Simulation summary

At the GGA-PBEsol level, ordered Mg₀.₂₅Zn₀.₇₅Te₀.₅S₀.₂₅Se₀.₂₅ (space group Amm2) shows an isotropic aggregate V_P of 4.157 km s⁻¹, an aggregate shear-wave velocity V_S of 2.138 km s⁻¹ and a Θ_D (elastic) of 243.0 K.

At the MACE-MPA-0 (machine-learned potential) level, ZrRhNiIn (space group F4̄3m) shows an isotropic aggregate V_P of 4.407 km s⁻¹, an aggregate shear-wave velocity V_S of 1.826 km s⁻¹ and a Θ_D (elastic) of 240.0 K.

At the PET-MAD-S 1.6 (machine-learned potential) level, Ga₄Al₃N₅AsP (space group Cm) shows an isotropic aggregate V_P of 7.212 km s⁻¹, an aggregate shear-wave velocity V_S of 4.131 km s⁻¹ and a Θ_D (elastic) of 575.4 K.

At the GGA-PBEsol level, NbOsBi (space group F4̄3m) shows an isotropic aggregate V_P of 4.395 km s⁻¹, an aggregate shear-wave velocity V_S of 2.064 km s⁻¹ and a Θ_D (elastic) of 252.1 K.

At the GGA-PBEsol level, V₆Mo₃TiCr₂ (space group Immm) shows an isotropic aggregate V_P of 6.100 km s⁻¹, an aggregate shear-wave velocity V_S of 2.558 km s⁻¹ and a Θ_D (elastic) of 362.6 K.

At the HISS level, ordered HfSi₀.₅Ge₀.₅ (space group Pmn2₁) shows an isotropic aggregate V_P of 5.101 km s⁻¹, an aggregate shear-wave velocity V_S of 2.955 km s⁻¹ and a Θ_D (elastic) of 377.0 K.

Experimentally, CdO (Fm-3m) has a Debye temperature of 450 K. At the r²SCAN level, rock-salt CdO shows an isotropic aggregate V_P of 5.237 km s⁻¹, an aggregate shear-wave velocity V_S of 2.582 km s⁻¹ and a Θ_D (elastic) of 365.3 K.

At the SevenNet-l3i5 (machine-learned potential) level, SiGe₄C (space group Cm) (remark: doubtful: it relaxed to a cell whose proportions differ from the given one's by over 8%) shows an isotropic aggregate V_P of 4.548 km s⁻¹, an aggregate shear-wave velocity V_S of 2.253 km s⁻¹ and a Θ_D (elastic) of 284.1 K.

According to GGA-PBEsol, ordered Zn₀.₅Cd₁.₅OS (space group C2) has an isotropic aggregate V_P of 4.485 km s⁻¹, an aggregate shear-wave velocity V_S of 1.894 km s⁻¹ and a Θ_D (elastic) of 241.0 K.

According to SevenNet-0 (machine-learned potential), Tl₄AsBi₃ (space group P4̄3m) has an isotropic aggregate V_P of 2.441 km s⁻¹, an aggregate shear-wave velocity V_S of 0.996 km s⁻¹ and a Θ_D (elastic) of 97.90 K.

At the GGA-PBEsol level, Pd3Pt3Ag2 (space group P2/m) shows an isotropic aggregate V_P of 4.367 km s⁻¹, an aggregate shear-wave velocity V_S of 2.022 km s⁻¹ and a Θ_D (elastic) of 274.1 K.

According to DFT-LDA, ScPtAs (space group F-43m) has an isotropic aggregate V_P of 4.670 km s⁻¹, an aggregate shear-wave velocity V_S of 2.316 km s⁻¹ and a Θ_D (elastic) of 293.2 K.